DFT results

Q: What does MACE-MPA-0 (machine-learned potential) give for WTaRh6 (P-6m2)?
A: The bulk modulus is 309 GPa.

Task: estimate the PET-OMat-S (machine-learned potential) result for tetragonal WZn2MgN4 (No. 121).
Answer: bulk modulus 132 GPa

Q: What does GAM give for tetragonal Ru2TiGe (No. 123)?
A: The bulk modulus is 221 GPa.

Task: estimate the PET-OMat-S (machine-learned potential) result for La4SnSeS2 (I-4m2).
Answer: bulk modulus 64 GPa

Task: estimate the PBEsol result for cubic MoWNbTa (No. 216).
Answer: bulk modulus 250 GPa

Task: estimate the PBEsol result for monoclinic Pb3Sr2BaSeS5 (No. 8).
Answer: bulk modulus 53 GPa

Task: estimate the HSEsol result for rhombohedral Y2SeH4 (No. 166).
Answer: bulk modulus 91 GPa

Q: What does PET-OMat-S (machine-learned potential) give for tetragonal RuTi5 (No. 123)?
A: The bulk modulus is 120 GPa.

Task: estimate the PET-OMAD-S (machine-learned potential) result for Cs3RbCu2AsP (Pm).
Answer: bulk modulus 18 GPa

Task: estimate the PBEsol result for LaLuZrGa2 (I-4m2).
Answer: bulk modulus 72 GPa

Q: What does PBEsol give for orthorhombic Rh2MoW (No. 47)?
A: The bulk modulus is 310 GPa.

Task: estimate the PET-OMat-S (machine-learned potential) result for rhombohedral V3NbTi2N6 (No. 146).
Answer: bulk modulus 280 GPa

Q: What does PBEsol give for InGaTe (P3m1)?
A: The bulk modulus is 36 GPa.

Task: estimate the SevenNet-l3i5 (machine-learned potential) result for monoclinic Nb2Ba2O7 (No. 12).
Answer: bulk modulus 51 GPa

Q: What does PET-OMat-S (machine-learned potential) give for tetragonal SnMnBa (No. 129)?
A: The bulk modulus is 30 GPa.

Task: estimate the HSE06 result for tetragonal NiPtY2 (No. 123).
Answer: bulk modulus 98 GPa

Task: estimate the PBEsol result for trigonal Al3GaAs2Sb2 (No. 156).
Answer: bulk modulus 59 GPa

Task: estimate the MACE-MPA-0+D3(BJ) (machine-learned potential) result for cubic IrNaRbCsCl6 (No. 216).
Answer: bulk modulus 26 GPa

Task: estimate the PBEsol result for ZrWGeSi3 (P4mm).
Answer: bulk modulus 170 GPa

Task: estimate the PBEsol result for tetragonal TaRuO4 (No. 109) (remark: doubtful).
Answer: bulk modulus 262 GPa

Q: What does PET-OMAD-S+D3(BJ) (machine-learned potential) give for monoclinic Zn2Cd4SeS3Te2 (No. 5)?
A: The bulk modulus is 60 GPa.

Q: What does PBEsol give for tetragonal GaAlNaLiS4 (No. 82)?
A: The bulk modulus is 41 GPa.

Task: estimate the PET-OMAD-S (machine-learned potential) result for GaAl2N2P (P21).
Answer: bulk modulus 143 GPa

Q: What does PBEsol give for α-tin monotelluride?
A: The bulk modulus is 45 GPa.
Experimentally, SnTe (cubic, Fm-3m) has a bulk modulus of 43.3 GPa (single crystal, 250 K, from single-crystal elastic constants).